When ordered Ga$_{0.5}$In$_{0.5}$N (space group #115) is calculated with WC (remark: doubtful: the gap is so narrow that the bands may be inverted), the electron effective mass m* is 0.04 m₀.
When Na4Mg3ZnAs4 (space group I-42m) is calculated with LDA, the electron effective mass m* is 0.10 m₀.